When NiCoFeMn (F-43m, no. 216) is calculated with r2SCAN meta-GGA, the first-step F2 uptake by mass is 11.1 %.
We ran r2SCAN meta-GGA on CoFeMnSi (F-43m, no. 216) and found that its first-step F2 uptake by mass is 2.4 %.